* CaSO4(001) [Cmcm] contacted by ZrB2(10-11) [P6/mmm]: r²SCAN+rVV10 with HSE06 band edges (remark: this method failed a lab check: a barrier's change between two metals on one substrate) Schottky barrier Φ_n 3.30 eV, Schottky barrier Φ_p 4.91 eV
* Ga3PO7(11-20) [R3m] contacted by Al(111) [Fm-3m]: r²SCAN+rVV10 with HSE06 band edges (remark: this method failed a lab check: a barrier's change between two metals on one substrate) Schottky barrier Φ_n 1.05 eV, Schottky barrier Φ_p 4.41 eV
* Cu3NbSe4(110) [P-43m] contacted by NbPd3(001) [I4/mmm], coincidence cell 2: r²SCAN+rVV10 with HSE06 band edges (remark: this method failed a lab check: a barrier's change between two metals on one substrate) Schottky barrier Φ_n 0.828 eV, Schottky barrier Φ_p 1.32 eV
* Im-3m W(110) on Fm-3m K2PdCl6(111): r²SCAN+rVV10 with HSE06 band edges (remark: this method failed a lab check: a barrier's change between two metals on one substrate) Schottky barrier Φ_n 0.274 eV, Schottky barrier Φ_p 1.86 eV
* CoAl2O4(110) [Fd-3m] contacted by Ca(110) [Fm-3m]: r²SCAN+rVV10 with HSE06 band edges (remark: this method failed a lab check: a barrier's change between two metals on one substrate) Schottky barrier Φ_n 1.66 eV, Schottky barrier Φ_p 3.43 eV
* MnPS3(001) [C2/m] contacted by Pt(111) [Fm-3m]: r²SCAN+rVV10 with HSE06 band edges (remark: this method failed a lab check: a barrier's change between two metals on one substrate) Schottky barrier Φ_n 1.09 eV, Schottky barrier Φ_p 1.89 eV
* MgF2(100) [P42/mnm] contacted by Ta2B(101) [I4/mcm]: r²SCAN+rVV10 with HSE06 band edges (remark: this method failed a lab check: a barrier's change between two metals on one substrate) Schottky barrier Φ_n 1.99 eV, Schottky barrier Φ_p 7.64 eV
* P63/mmc Cr2AlC(0001) on P-62m CaAgP(10-10): r²SCAN+rVV10 with HSE06 band edges (remark: this method failed a lab check: a barrier's change between two metals on one substrate) Schottky barrier Φ_n -0.0365 eV, Schottky barrier Φ_p 0.178 eV
* Au(111)/CaO(001) (rock salt type) interface: r²SCAN+rVV10 with HSE06 band edges Schottky barrier Φ_n 3.51 eV
* Im-3m K(100) on C2221 Y3TaO7(010), fit 2: r²SCAN+rVV10 with HSE06 band edges (remark: this method failed a lab check: a barrier's change between two metals on one substrate) Schottky barrier Φ_n 0.278 eV, Schottky barrier Φ_p 4.79 eV
* LaBr3(10-10) [P63/m] contacted by K(110) [Im-3m]: r²SCAN+rVV10 with HSE06 band edges (remark: this method failed a lab check: a barrier's change between two metals on one substrate) Schottky barrier Φ_n 0.529 eV, Schottky barrier Φ_p 3.87 eV
* ZnPdF6(01-12) [R-3] contacted by Ta2Se3(10-1) [P21/m]: r²SCAN+rVV10 with HSE06 band edges (remark: this method failed a lab check: a barrier's change between two metals on one substrate) Schottky barrier Φ_n 1.19 eV, Schottky barrier Φ_p 2.72 eV
* Ba5Sb4(100) [Cmce] contacted by V3Si(100) [Pm-3n]: r²SCAN+rVV10 with HSE06 band edges (remark: this method failed a lab check: a barrier's change between two metals on one substrate) Schottky barrier Φ_n 0.236 eV, Schottky barrier Φ_p 0.478 eV
* P63/mmc Hf2S(0001) on R-3 CaPdF6(01-12): r²SCAN+rVV10 with HSE06 band edges (remark: this method failed a lab check: a barrier's change between two metals on one substrate) Schottky barrier Φ_n 1.32 eV, Schottky barrier Φ_p 3.11 eV
* Pm-3m ScAl3(100) on R-3m CuAlO2(01-12): r²SCAN+rVV10 with HSE06 band edges (remark: this method failed a lab check: a barrier's change between two metals on one substrate) Schottky barrier Φ_n 1.58 eV, Schottky barrier Φ_p 1.91 eV
* LaSF(001) [P4/nmm] contacted by V3Sb(110) [Pm-3n]: r²SCAN+rVV10 with HSE06 band edges (remark: this method failed a lab check: a barrier's change between two metals on one substrate) Schottky barrier Φ_n -0.105 eV, Schottky barrier Φ_p 2.46 eV
* Fm-3m TiN(100) on I4/m Ba2CaWO6(110): r²SCAN+rVV10 with HSE06 band edges (remark: this method failed a lab check: a barrier's change between two metals on one substrate) Schottky barrier Φ_n 0.962 eV, Schottky barrier Φ_p 3.28 eV
* Cmcm ScGe(001) on P63/mmc InSe(0001): r²SCAN+rVV10 with HSE06 band edges (remark: this method failed a lab check: a barrier's change between two metals on one substrate) Schottky barrier Φ_n -0.243 eV, Schottky barrier Φ_p 1.36 eV
* Na3OCl(100) [Pm-3m] contacted by Ag(100) [Fm-3m]: r²SCAN+rVV10 with HSE06 band edges (remark: this method failed a lab check: a barrier's change between two metals on one substrate) Schottky barrier Φ_n 1.36 eV, Schottky barrier Φ_p 2.31 eV
* SrTe(100) [Fm-3m] contacted by WB2(0001) [P63/mmc]: r²SCAN+rVV10 with HSE06 band edges (remark: this method failed a lab check: a barrier's change between two metals on one substrate) Schottky barrier Φ_n 0.186 eV, Schottky barrier Φ_p 2.01 eV
* BaSi2O5(100) [Pnma] contacted by Ta(110) [Im-3m], coincidence cell 2: r²SCAN+rVV10 with HSE06 band edges (remark: this method failed a lab check: a barrier's change between two metals on one substrate) Schottky barrier Φ_n 1.44 eV, Schottky barrier Φ_p 5.24 eV
* RbTmS2(10-14) [R-3m] contacted by NiSi2(111) [Fm-3m], coincidence cell 2: r²SCAN+rVV10 with HSE06 band edges (remark: this method failed a lab check: a barrier's change between two metals on one substrate; 4f levels left out) Schottky barrier Φ_n 1.07 eV, Schottky barrier Φ_p 2.12 eV
* Zn(0001) on Ga2O3(010) (β-gallia structure): r²SCAN+rVV10 with HSE06 band edges Schottky barrier Φ_n 1.12 eV
* MnTe(0001) [P63/mmc] contacted by Mg(0001) [P63/mmc]: r²SCAN+rVV10 with HSE06 band edges (remark: this method failed a lab check: a barrier's change between two metals on one substrate) Schottky barrier Φ_n 0.526 eV, Schottky barrier Φ_p 0.540 eV
* CrN(100) [Fm-3m] contacted by NdGa2(10-12) [P6/mmm]: r²SCAN+rVV10 with HSE06 band edges (remark: this method failed a lab check: a barrier's change between two metals on one substrate; 4f levels left out) Schottky barrier Φ_n 0.457 eV, Schottky barrier Φ_p 1.16 eV
* ZnGa2Se4(100) [I-4] contacted by YB12(100) [Fm-3m]: r²SCAN+rVV10 with HSE06 band edges (remark: this method failed a lab check: a barrier's change between two metals on one substrate) Schottky barrier Φ_n 1.35 eV, Schottky barrier Φ_p 1.08 eV
* Rh(001)/SiO2(001) (α-cristobalite structure) interface: r²SCAN+rVV10 with HSE06 band edges Schottky barrier Φ_n 3.81 eV
* Zr3Si2 on Ge(111): r²SCAN with HSE06 band edges Schottky barrier Φ_n 0.790 eV, Schottky barrier Φ_p -0.138 eV
* LiNbO3(11-20) [R3c] contacted by ZrSi2(001) [Cmcm]: r²SCAN+rVV10 with HSE06 band edges (remark: this method failed a lab check: a barrier's change between two metals on one substrate) Schottky barrier Φ_n 0.594 eV, Schottky barrier Φ_p 4.44 eV
* LiF(100) [Fm-3m] contacted by Ta2C(01-11) [P-3m1]: r²SCAN+rVV10 with HSE06 band edges (remark: this method failed a lab check: a barrier's change between two metals on one substrate) Schottky barrier Φ_n 5.67 eV, Schottky barrier Φ_p 6.18 eV
* KCl(100) [Fm-3m] contacted by TaN(100) [Fm-3m]: r²SCAN+rVV10 with HSE06 band edges (remark: this method failed a lab check: a barrier's change between two metals on one substrate) Schottky barrier Φ_n 0.888 eV, Schottky barrier Φ_p 5.71 eV
* SnO2(100) [P42/mnm] contacted by ScNi2(100) [Fd-3m]: r²SCAN+rVV10 with HSE06 band edges (remark: this method failed a lab check: a barrier's change between two metals on one substrate) Schottky barrier Φ_n -0.775 eV, Schottky barrier Φ_p 3.63 eV